First-principles data

We ran r²SCAN+rVV10 on indium- and antimony-doped TiO₂ anatase (1 In and 1 Sb in place of titanium in 16 formula units) (lowest-energy config. found, stress σ = 0, s.g. P1) (remark: not checked against measurements) and found that its share of O in the valence band edge is 0.95 and its share of Ti in the conduction band edge is 0.97.
We ran r²SCAN+rVV10 on a perovskite cell of 8 BaTiO₃ units with co-substitution of 3 Ba by Y and 3 Ti by Al (P1, one SQS, σij = 0) (remark: not checked against measurements) and found that its share of O in the valence band edge is 0.96, its share of Ti in the conduction band edge is 0.91 and its share of O in the conduction band edge is 0.08.